| Crystal | Symmetry | Functional | Remark | Maximum zone-center phonon frequency (no LO-TO splitting) [cm-1] |
|---|---|---|---|---|
| MnFeRhGe | F4̄3m | PET-OMat-S (machine-learned potential) | without LO-TO splitting | 240 |